Y3LaSi4 (Amm2) | PBEsol | atomic volume 22.0 Å3/atom
Zn2BaSb2 (P-3m1) | r2SCAN+SOC | atomic volume 29.1 Å3/atom
C (Fd-3m), neutral H interstitial, 54-atom cell | PBEsol (remark: doubtful) | net spin magnetisation per cell 0.312 μB | highest spin moment of any atom 0.088 μB
(100)-oriented InCdCsP2 surface (C2/m), 20.5 Å thick | PBEsol+D3 (remark: doubtful: it includes the strain energy of another functional's geometry) | surface energy σ 0.42 J/m2
Hf4GeSi (P4/mcc), V substituting for Hf, 1 in 16 | r2SCAN+SOC (remark: doubtful: it includes the strain energy of another functional's geometry) | energy of substitution 1.09 eV
(11-20)-oriented HgCaBr2 surface (R-3m), 10.4 Å thick | MS-PBEl | electron affinity χ 2.15 eV
B1 PbSe, calcium on the lead site, 1 of 16 replaced | PBEsol | energy of substitution -2.89 eV
Ti4CaSrBa2O12 (I4mm) | rigid-ion Morse (force field) (remark: doubtful) | θD from the mean sound velocity 592.1 K
Rh3W (Pm-3m) | PET-OMAD-S (machine-learned potential) | bulk modulus B 295 GPa
(100)-oriented PtFr2H2 surface (I4/mmm), 6.6 Å thick | HISS | calculated electronic band gap 0.00 eV
Ca3Mg3In2Ga (P-62m), (10-10) surface, 13.7 Å film | HSE06 (remark: doubtful: it includes the strain energy of another functional's geometry) | surface energy σ 0.86 J/m2
(10-10)-oriented MoTa6 surface (R-3), 10.5 Å thick | r2SCAN+rVV10 | surface energy σ 3.18 J/m2
Ru3Sc4Si (P4/mmm) | HSE06 | N(E) within ~0.2 eV of EF 0.420 states/eV per atom
CuInAl4O8 (F-43m), neutral Cu vacancy, 56-atom cell | PBEsol | net spin magnetisation per cell 1 μB | highest spin moment of any atom 0.258 μB
Al2BiLaO6 (R3), lead on the bismuth site, 1 of 4 replaced | PBEsol | net spin magnetisation per cell 0.996 μB | highest spin moment of any atom 0.160 μB
(010)-oriented Al2AsSb surface (Pmc21), 21.7 Å thick | HSE06 | surface energy σ 0.60 J/m2
RuO2 (Pa-3), bromine on the oxygen site, 1 of 16 replaced | HSE06 | energy of substitution 4.50 eV
MnVTa (Imma), neutral vanadium on the tantalum site, 36-site supercell, all Δμ = 0 relative to the elemental phases | r2SCAN (remark: doubtful) | E_f -0.81 eV
Ti2NiO5 (Cmcm), neutral vacancy on the oxygen sublattice (next to 1 Ni and 2 Ti), 48-site supercell, all Δμ = 0 relative to the elemental phases | LDA (remark: doubtful: it includes the strain energy of another functional's geometry) | E_f 4.57 eV
Hf2Se3Te (Pm), free-standing 2D crystal, 1-layer | mBEEF (remark: doubtful: it includes the strain energy of another functional's geometry) | formation energy -1.26 eV atom⁻¹
AgCo2S4 (I41/amd), selenium on the sulfur site, 1 of 16 replaced | PBEsol | N(E) within ~0.4 eV of EF 0.524 states/eV per atom
Sc3GeN (Cmcm), Hf substituting for Sc (14-fold site), 1 in 18 | r2SCAN | a-axis length 3.368 angstrom | lattice constant b 11.43 angstrom | cell parameter along the c axis 8.665 angstrom | ⟨dNN⟩ (dopant site, 2-fold coordination) 2.219 angstrom | volume change per atom -0.324 %
(100)-oriented NiLaAs2 surface (P4/nmm), 5.9 Å thick | PBEsol | work function Φ 3.72 eV
W2Ta2S7Te (P3m1), niobium on the tungsten site (next to 3 S and 3 Te), 1 of 8 replaced | rVV10 | energy of substitution -0.87 eV